{"formula": "titanium monosilicide (TiSi)", "sg": "Pnma", "case": "bismuth diffusing by the vacancy mechanism, on Si's site, paired with a vacancy of Si, axes b < c < a", "xc": "r²SCAN", "Q_Bader(Bi), lowest-energy state [e]": -1.11, "magnetic moment of Bi in the lowest-energy state [μB]": 0.02, "relaxation volume in the lowest-energy state [Å³]": 9.1, "minimum Bi-Ti distance in the ground state [Å]": 2.65, "minimum Bi-Si distance in the ground state [Å]": 2.65}
{"formula": "single interstitial Bi atom in a-La2O3", "case": "charge +1, mean over cells' lowest sites", "xc": "r²SCAN", "remark": "a learned potential made the glass", "Bader charge of Bi [e]": 0.60, "total magnetization [μB]": 0.0}
{"formula": "WSi2", "sg": "I4/mmm", "case": "Bi on W's site", "xc": "r²SCAN", "Bader charge on Bi [e]": 0.37, "Bi site moment, m(Bi) [μB]": 0, "relaxation volume [Å³]": 19.5, "closest Bi-Si contact [Å]": 2.78, "closest Bi-W contact [Å]": 3.21}
{"formula": "single interstitial Bi atom in a-Ru50Ti50", "case": "relaxed from the largest voids, mean over sites", "xc": "r²SCAN", "remark": "a learned potential made the glass", "electrons lost by Bi at its resting site (Bader analysis) [e]": -0.47, "volume assigned to bismuth at rest by Bader partitioning of the charge density [Å³]": 22.6, "local magnetic moment of Bi in the relaxed position [μB]": 0, "d_NN of Bi at its relaxed site [Å]": 2.66}
{"formula": "divanadium nitride (V2N)", "sg": "P-31m", "case": "point defect Bi_N, the lowest of the inequivalent sites", "xc": "r²SCAN", "Bader charge on Bi [e]": -1.05, "Bi site moment, m(Bi) [μB]": 0, "relaxation volume [Å³]": 21.8, "closest Bi-V contact [Å]": 2.39}
{"formula": "tungsten carbide (WC)", "sg": "P-6m2", "case": "bismuth diffusing by the vacancy mechanism, on W's site, paired with a vacancy of W", "xc": "r²SCAN", "q_Bader(Bi) at the transition state [e]": 1.20, "μ(Bi) at the transition state [μB]": 0, "V_rel (saddle point) [Å³]": 8.7, "d_min(Bi-C) at the TS [Å]": 2.30, "d_min(Bi-W) at the TS [Å]": 2.84}
{"formula": "MoC", "sg": "P-6m2", "case": "Bi on Mo's site", "xc": "r²SCAN", "Bader charge on Bi [e]": 1.06, "Bi site moment, m(Bi) [μB]": 0, "relaxation volume [Å³]": 9.3, "closest Bi-C contact [Å]": 2.39, "closest Bi-Mo contact [Å]": 2.85}